Simulation summary

Crystal  Symmetry  Case  Functional  Remark  Result
Sn8SSe4Te3  Pm  -  DFT-HSE06  -  theoretical band gap Eg 0.92 eV
trigonal In3GaSe4  No. 156  -  PBE+D3(BJ)  doubtful: the gap is so narrow that the bands may be inverted  average electron effective mass 0.06 m₀
Fe3PbSn  R-3m  +5.4% shear strain between [0001] and [1-100]  DFT-PBE  doubtful  DOS spin polarization near EF -3.68 %
orthorhombic GeSi2N4  No. 74  -  WC  -  average volume per atom 8.9 A^3/atom
triclinic BaYFe4O7  No. 1  -  PBE+U  -  magnetization M 0.08 μB per atom
orthorhombic In3Ga2Sb4As  No. 44  -  PET-OMat-S (machine-learned potential)  -  bulk modulus K 41 GPa
VSnS4  P3m1  -0.5% biaxial strain in the (0001) plane  PBE+D3(BJ)  -  lattice constant a 3.453 Å; c lattice constant 11.45 Å; mass per unit volume 4.182 g/cm3; nearest-neighbor distance averaged over all atoms 2.464 Å; minimum first-shell distance around V 2.400 Å; longest V bond length in the first coordination shell 2.406 Å
trigonal Ag2CuSn  No. 156  pressurized to 8 GPa  DFT (LDA)  -  theoretical band gap Eg 0.00 eV